First-principles data

Formula	Symmetry	Case	Method	Result	experiment
PtSSe	P-3m1	-	PBE+D3(BJ)	lattice parameter a 3.672 Å; cell parameter along the c axis 9.519 Å	-
CaF2-type NiSi<sub>2</sub>	-	-	DFT (PBE)	lattice parameter a 5.444 Å; calculated density 4.729 g/cm³; mean nearest-neighbor separation 2.357 Å; shortest nearest-neighbor distance 2.357 Å	a = 5.395 Å (fluorite), density 4.8 g/cm³ (300 K)
SnSi2CGe2	P3m1	Ga substituting for Sn (4-fold site), 16.7% Ga	DFT (PBE)	lattice parameter a 3.772 Å; cell parameter along the c axis 19.15 Å; average distance from the impurity site to its closest neighbour 1.982 Å; ΔV<sub>atom</sub>/V<sub>atom</sub> -2.120 %	-
BiSb3Se3Te3	Cm	As substituting for Se (next to 6 Sb), 1 in 9	PBE+D3(BJ)	lattice parameter a 7.219 Å; unit-cell parameter b 4.161 Å; cell parameter along the c axis 19.38 Å; average distance from the dopant site to its 6 nearest neighbors 2.917 Å; ΔV<sub>atom</sub>/V<sub>atom</sub> -1.160 %	-
NbO<sub>8</sub>TaY<sub>2</sub>	P2	-	DFT (PBE)	lattice parameter a 5.143 Å; unit-cell parameter b 5.508 Å; cell parameter along the c axis 5.336 Å	-
CN<sub>2</sub>Nb<sub>3</sub>	Amm2	-	DFT (PBE)	lattice parameter a 2.929 Å; unit-cell parameter b 9.228 Å; cell parameter along the c axis 5.229 Å; calculated density 7.490 g/cm³; mean nearest-neighbor separation 2.098 Å; average bond length from Nb to its 3 closest atoms 2.145 Å	-
D022 Al<sub>3</sub>V	-	tantalum-on-vanadium substitution, 20% Ta-doped	DFT (r2SCAN)	lattice parameter a 3.764 Å; cell parameter along the c axis 8.303 Å; average distance from the dopant site to its 12 nearest neighbors 2.780 Å; ΔV<sub>atom</sub>/V<sub>atom</sub> 1.819 %	-
Co<sub>3</sub>NiSi<sub>8</sub>	Pm-3m	copper-on-cobalt substitution, substituted fraction x = 1/6	DFT (PBEsol)	lattice parameter a 5.342 Å; average distance from the dopant site to its 8 nearest neighbors 2.378 Å; ΔV<sub>atom</sub>/V<sub>atom</sub> 1.323 %	-
Co4GeSi3	R3	Ni substituting for Co (next to 6 Co, 1 Ge and 6 Si), 25% Ni	DFT (PBEsol)	lattice parameter a 6.267 Å; cell parameter along the c axis 7.750 Å; average distance from the dopant site to its 13 nearest neighbors 2.544 Å; ΔV<sub>atom</sub>/V<sub>atom</sub> 1.163 %	-
Al<sub>4</sub>As<sub>5</sub>Ga<sub>3</sub>P<sub>2</sub>	Cm	-	DFT (PBEsol)	lattice parameter a 17.29 Å; unit-cell parameter b 3.968 Å; cell parameter along the c axis 9.714 Å; conventional unit cell angle β 112.0 deg	-
CHfN<sub>3</sub>Ti<sub>3</sub>	R3m	-	DFT (r2SCAN)	lattice parameter a 3.074 Å; cell parameter along the c axis 29.98 Å	-
Ta3Ga2	-	(100) film, about 10 Å thick	DFT (PBEsol)	lattice parameter a 3.480 Å; unit-cell parameter b 6.856 Å; mean nearest-neighbor separation 2.597 Å; vertical distance between the top and bottom atoms 9.114 Å	-
TiMo3CN	Imm2	-	DFT (PBEsol)	lattice parameter a 4.228 Å; unit-cell parameter b 4.246 Å; cell parameter along the c axis 8.002 Å; calculated density 8.364 g/cm³; mean nearest-neighbor separation 2.035 Å; shortest nearest-neighbor distance 2.017 Å	-
GeSi2	Pm	Ga substituting for Si (site 6 of 8), 6.25% Ga	DFT (PBE)	lattice parameter a 6.826 Å; unit-cell parameter b 3.946 Å; cell parameter along the c axis 9.678 Å; average distance from the dopant site to its 4 nearest neighbors 2.441 Å; ΔV<sub>atom</sub>/V<sub>atom</sub> 0.839 %	-
CdPbTe<sub>2</sub>	R-3m	-	DFT (PBE)	lattice parameter a 4.491 Å; cell parameter along the c axis 21.93 Å	-
CNNbTa	P3m1	oxygen-on-carbon substitution (next to 6 Ta), substituted fraction x = 1/8	DFT (PBEsol)	lattice parameter a 3.099 Å; cell parameter along the c axis 10.54 Å; average distance from the dopant site to its 6 nearest neighbors 2.262 Å; ΔV<sub>atom</sub>/V<sub>atom</sub> 0.032 %	-